Computed values

NaBaIrH6 (space group F-43m), Mn substituting for Ir, 1 in 4 / GGA-PBEsol / total spin magnetic moment of the cell 2 μ_B / largest atomic spin magnetic moment 2.053 μ_B
SnPtS3Te (space group P3m1), Br-for-S substitution (site 2 of 3), 1-in-12 replacement / SevenNet-l3i5 (machine-learned potential) (remark: doubtful: it includes the strain energy of another functional's geometry) / substitution energy E_sub 0.13 eV
Y6BSe3S2(010) slab (space group C2/m), 5.9 Å slab / MACE-MPA-0 (machine-learned potential) / surface energy γ 0.82 J m-2
Ti5Al2C3 (space group R-3m), N-for-C substitution (site 2 of 2), 16.7% N-doped / GGA-PBEsol / average DOS within approximately ±0.4 eV of the Fermi level 0.363 states/eV per atom
Sr3Ti2O6 (space group I4/mmm), N-for-O substitution (next to 1 Ti), 3.33% N-doped / r²SCAN / a-axis length 3.910 Å / cell length c 20.11 Å / mean shortest interatomic distance from the doping site 1.788 Å / atomic volume change ΔΩ/Ω0 0.267 %
ordered Si0.5Ge0.25Sn0.25 (space group Pmm2), neutral vacant Ge site (next to 4 Si), vs. pure elements, 32 atoms/cell / vdW-DF3-opt2 (remark: doubtful: it includes the strain energy of another functional's geometry) / formation energy 2.61 eV
Ag2GeSbS4 (space group Pmn21), (110) surface, 10.3 Å film / r²SCAN+D3(BJ)-ATM / valence band maximum below the vacuum level 5.09 eV
Pu(110) slab (space group Fddd), 10.3 Å slab / SevenNet-l3i5 (machine-learned potential) / surface energy γ 0.78 J m-2
SrLaSi3 (space group Cmcm), neutral Si interstitial, supercell size: 30 atoms / r²SCAN / largest displacement magnitude among host-lattice atoms 0.383 Å
BaPdO3 (space group P63mc), (10-10) surface, 9.8 Å film / HISS / computed band gap Eg 4.13 eV
Heusler TiPd2In / r²SCAN / ΔHf -0.63 eV atom⁻¹
InMnGaF6 (space group P312), neutral H interstitial, 27-atom cell / PBEsol+DMFT / maximum long-time d-shell magnetic moment in the paramagnetic phase 4.917 μ_B / largest unscreened (instantaneous) d-shell local moment 4.926 μ_B
CaCu2GaGe (space group Imm2) / GGA-PBEsol (remark: without LO-TO splitting) / highest-frequency Γ mode without LO–TO splitting 244 1/cm
ZrPtGe(11-20) slab (space group P6_3mc), 4.3 Å slab / r²SCAN+SOC / average DOS within approximately ±0.2 eV of the Fermi level 0.467 states/eV per atom
ordered Zr0.75Ti0.25Se2 (space group R-3m), In-for-Zr substitution, 1-in-6 replacement / LDA (remark: doubtful: it includes the strain energy of another functional's geometry) / substitution energy E_sub 3.70 eV
HfZrTi4N6 (space group P3m1) / GGA-PBEsol / average DOS within approximately ±0.4 eV of the Fermi level 0.387 states/eV per atom
In4Ga3N7 (space group I-4m2) / GGA-PBEsol / ΔHf -0.20 eV atom⁻¹
RbIrTe2 (space group R-3m), (11-20) surface, 10.3 Å film / HSE / computed band gap Eg 0.72 eV
HfV6Ge6 (space group P6/mmm) / WC / computed ε(lowest unoccupied) − ε(highest occupied) 0.000 eV
delafossite CuAlO2 (space group R-3m), Pd substituting for Al, 1 in 13 / HSE (remark: doubtful: it includes the strain energy of another functional's geometry) / substitution energy E_sub 7.87 eV
InGaAlP3 (space group P2_1), neutral vacant P site (next to 1 Al, 2 Ga and 1 In), supercell size: 24 atoms / LDA (remark: doubtful) / total spin magnetic moment of the cell 0.000 μ_B / largest atomic spin magnetic moment 0.000 μ_B
ordered Hf0.125Zr0.875N (space group P-6m2) / HISS / average DOS within approximately ±0.4 eV of the Fermi level 0.193 states/eV per atom
ordered PtS0.5Se0.75Te0.75 (space group Cm) / LDA / average DOS within approximately ±0.4 eV of the Fermi level 0.349 states/eV per atom
CaRu4Sn6(001) slab (space group I-42m), 4.9 Å slab / GGA-PBEsol / WF 4.46 eV